First-principles data

WC run on hexagonal Co3Cu (P-6m2, #187) finished: DOS within ~0.2 eV of EF = 0.982 states/eV per atom, average vF = 2.762 10⁵ m/s, DOS spin polarization near EF = -64.30 %, highest spin magnetic moment among all atomic sites = 1.611 μB
hybrid DFT (HSE06) run on monoclinic CuS (cupric sulfide) (C2/m, #12) finished: DOS within ~0.2 eV of EF = 0.254 states/eV per atom, average vF = 5.367 10⁵ m/s